Task: estimate the PBEsol result for cubic Ba$_2$BiO$_6$Ta (Fm$\bar{3}$m) (ε_[001] = -1.5%, uniaxial).
Answer: electron band mass 0.67 m_0

Q: What does LDA+U give for cubic O$_4$SiTi (F$\bar{4}$3m) (remark: doubtful)?
A: The electron band mass is 5.19 m_0.